DFT results

MACE-MPA-0 (machine-learned potential) run on orthorhombic Na2TeO4 (sodium tellurate(VI)) [Cmcm, No. 63] finished: arithmetic mean of the Voigt and Reuss shear moduli = 16.08 GPa, Hill Young's modulus E_H = 41.65 GPa, ν (Hill average) = 0.295, longitudinal sound velocity v_l (polycrystalline) = 3.980 km/s, isotropic aggregate V_S = 2.147 km/s, θ_D^el = 282.3 K